Simulation summary

monoclinic AlGaBSbP2 in C2 was studied in DFT (LDA), where its ΔH_mix relative to GaAlBP3 (Imm2) and GaAlBSb3 (Imm2) equals 71.21 meV per atom.